compound	space group	system	functional	remark	result
t-Hf0.5Zr0.5O2:Be (P42/nmc) with 9.38% Be on the cation sublattice and 4.69% charge-compensating V_O on the O sublattice	-	fully relaxed Zr15Hf14Be3O61 supercell, one special quasi-random structure	r2SCAN+rVV10	-	effective coordination number of O 3.0; mean bond length of O 2.062 Å
4H-CSi	P6_3mc	Fe(i) center, spin-polarized, total moment 2 μB at charge state +2 and 3 μB at charge state +1, not the lowest-energy structure but a metastable one at charge state +2	HSE06	a lower electronic state was found; such barriers missed their lab check, and real ones can be far lower	classical capture barrier from the configuration-coordinate curves (hole capture at charge +1) 0.01 eV; Marcus capture barrier (hole capture at charge +1) 0.01 eV
amorphous Al2O3 between TaN(001) electrodes with 4.8 more O per nm²	-	O atom (bonded to 4 Al at 1.87 to 2.01 Å; 3.8 Å into the amorphous Al2O3 from the electrode's outer plane) in a stack	PBEsol ΔSCF on r2SCAN geometries	atoms' shifts narrowly missed their lab check; one small model of the interface; the stack has a lower, rebuilt form; the shift's zero is unsure by a few tenths of an eV	core-level O 1s binding-energy shift (relative to the mean line 3 to 5.5 Å from the metal in the amorphous Al2O3) 1.34 eV; initial-state part of the O 1s shift (relative to the mean line 3 to 5.5 Å from the metal in the amorphous Al2O3) 1.52 eV; final-state (screening) part of the O 1s shift (relative to the mean line 3 to 5.5 Å from the metal in the amorphous Al2O3) -0.18 eV
a-GaZnO (Ga:Zn = 5:1)	-	O atom (bonded to 3 Ga; to 2 Ga and 1 Zn without the defect; 3.00 Å from the defect) at interstitial H (charge -1; as H on metal; nearest metals Ga at 1.5 Å, Ga at 1.8 Å, Ga at 3.0 Å, Ga at 3.1 Å and Ga at 3.2 Å)	HSE06 on r2SCAN geometries	such values missed their lab check; a learned potential made the glass; usually not the lowest form at this charge; the sign means little, as η is near 1	quadrupole coupling C_Q of ¹⁷O 3.84 MHz